DFT results

crystal, symmetry, system, theory, remark, electron affinity [eV]
tetragonal Cd2Hg2ZnS5(100) surface, No. 119, 8.1 Å thick, DFT-HSE06, -, 4.21
tetragonal ordered Cs0.2Rb0.8Br(100) surface, No. 139, 9.8 Å thick, DFT-PBEsol, -, 1.64
tetragonal GaAl4P2As3(100) surface, No. 119, 4.0 Å thick, r2SCAN+rVV10, -, 3.56
orthorhombic CsNa2H2F(010) surface, No. 71, 11.5 Å thick, DFT-HSE06, -, 0.63
tetragonal PdSe(101) surface, No. 131, 6.3 Å thick, DFT-r2SCAN, -, 4.87
PdN2O6, -, "neutral O vacancy defect (VO) (site 1 of 3) in a sheet, periodic cell with 36 atoms", DFT (LDA), doubtful, 5.71
rhombohedral As2SSe2, No. 166, "2D sheet, 3L", DFT (LDA), -, 4.86
tetragonal FeAl3(001) surface, No. 136, 12.6 Å thick, DFT-r2SCAN, -, 3.77
tetragonal ordered Sr0.5Ca0.5Te2(100) surface, No. 125, 13.7 Å thick, DFT (LDA), -, 4.09
low-cristobalite BeF2(001) surface, -, 5.0 Å thick, WC, -, 1.43
rhombohedral BaCeO3, R-3c, "(11-20) surface, 6.2 Å film", DFT-r2SCAN, -, 2.68
monoclinic CaBiS2Br(110) surface, No. 12, 7.7 Å thick, DFT (LDA), -, 4.20
hexagonal ordered YAs0.5Sb0.5(11-20) surface, No. 194, 6.2 Å thick, DFT-HSE06, -, 3.72
monoclinic Pb2SeO4F2(110) surface, No. 15, 8.7 Å thick, DFT-PBEsol, -, 2.71
tetragonal Cu2CrSe4, No. 121, "2D sheet, 3L", DFT-HSE06, -, 4.52
SrGeOSe2, P212121, "(100) surface, 4.6 Å film", HISS, -, 2.69